{"compound": "I migrating via a 123° Si⁴⁺-O-Si⁴⁺ linkage (across linkage 3) in model A of the amorphous SiO2 network", "method": "hybrid DFT (HSE06)", "ΔE_f referenced to the same atom in the Si crystal [eV]": -1.05}
{"compound": "C substituting for Si on the film side of the interface between Si and amorphous Ti0.62Si0.38 (sample 1, site 7, coordinated by 7 Ti and 2 Si)", "method": "r2SCAN (our DFT code, unrelaxed)", "E_seg relative to the bulk [eV]": -0.26, "electron SBH shift [eV]": 0.015}
{"compound": "a Σ5(210) grain boundary in Rh with O in hole 1", "method": "r2SCAN (CP2K, on a learned potential's structure, mesh ang: 28, transmission mesh ang: 130)", "resistance-area product [fΩ m²]": 0.768}
{"compound": "oxygen adlayer on Ru(0001)", "method": "BEEF-vdW (Quantum ESPRESSO, free layers: 2, k points: 12, layers: 4)", "adsorption energy E_ads of O at 1/4 monolayer [eV]": -2.74, "work function shift at 1/4 ML coverage [eV]": 0.30}
{"compound": "As migration along Si²⁺-O-Si⁴⁺ at the Si(110)/SiO2 interface (model A, across site 32, Si-O-Si angle 157°)", "method": "HSE06 (VASP, on relaxed structures, force limit: 0.02, hybrid on mesh: True)", "migration energy [eV]": 1.39}
{"compound": "S hopping along O-Si⁴⁺-O at a Si(001)/SiO2 interface, model A (around 21: Si-O-Si 144° and 139°)", "method": "hybrid DFT (HSE06)", "migration energy [eV]": 1.12}
{"compound": "S-doped Mo Σ11(332) GB (interstitial site 1)", "method": "r2SCAN (CP2K, on a learned potential's structure, mesh ang: 28, transmission mesh ang: 130)", "resistance-area product [fΩ m²]": 1.228}
{"compound": "oxygen adsorbed on a single atomic layer of osmium on silver (111) subjected to -2% strain", "method": "the mean of r2SCAN and BEEF-vdW", "adsorption energy E_ads of O at 1/4 monolayer [eV]": -3.68, "energy to exchange the top two layers with adsorbed oxygen [eV per atom]": 1.2}
{"compound": "Σ3(111) CSL boundary in Rh hosting phosphorus in interstitial void no. 1", "method": "DFT (r2SCAN)", "segregation energy per defect [eV]": -0.13, "volume expansion per unit boundary area [Å]": 1.59}
{"compound": "Si-site C at the junction of amorphous Co0.50Si0.50 with Si (sample no. 4, layer 1, site no. 3, local environment: 3 Co, 2 Si)", "method": "DFT (r2SCAN)", "excess volume introduced by the dopant [Å³]": -13.8, "energy left over after taking out the dopant atom [eV]": -0.021, "absolute residual volume change after dopant removal [Å³]": 0.65}
{"compound": "H-doped W Σ3(112) grain boundary (interstitial sites 1 and 3 both occupied)", "method": "LDA (CP2K, on a learned potential's structure, mesh ang: 28, transmission mesh ang: 130)", "resistance-area product [fΩ m²]": 1.116}
{"compound": "germanium diffusion via O-Si⁴⁺-O around site 79 in amorphous SiO2 model A (Si-O-Si bond angles of 137° and 138°)", "method": "HSE06 (VASP, on relaxed structures, arrangements: 2, force limit: 0.045, test path: True)", "migration energy [eV]": 0.92}
{"compound": "a-Ti0.50(Si,Ge)0.50/Si0.5Ge0.5 (contact sample 13, dopant: Ga on Ge, plane 5, site 3, NN: 1 Ge, 3 Si)", "method": "r2SCAN (VASP, relaxed, k points: 4)", "E_seg relative to the bulk [eV]": -0.09, "electron SBH shift [eV]": 0.615, "excess volume introduced by the dopant [Å³]": -1.95}
{"compound": "substitutional Sn on Si site 1 (3 Ge and 1 Si neighbors) in layer 5 of the a-Ti0.50(Si,Ge)0.50/Si0.5Ge0.5 interface (sample 13)", "method": "DFT (r2SCAN)", "excess volume introduced by the dopant [Å³]": 8.16, "energy left over after taking out the dopant atom [eV]": 0.00016, "absolute residual volume change after dopant removal [Å³]": 0.23}
{"compound": "substitutional Al on Si site 1 (2 Ge and 2 Si neighbors) in layer 2 of the a-Ti0.62(Si,Ge)0.38/Si0.5Ge0.5 interface (sample 2)", "method": "DFT (r2SCAN)", "excess volume introduced by the dopant [Å³]": -3.51, "energy left over after taking out the dopant atom [eV]": -0.035, "absolute residual volume change after dopant removal [Å³]": 1.6}
{"compound": "As for Si in plane 1 (site 1, with 2 Ge and 2 Si as neighbours) at a contact of amorphous Ti0.33(Si,Ge)0.67 on Si0.5Ge0.5, sample 2", "method": "r2SCAN (VASP, unrelaxed, k points: 4)", "E_seg relative to the bulk [eV]": -0.91, "electron SBH shift [eV]": -0.300}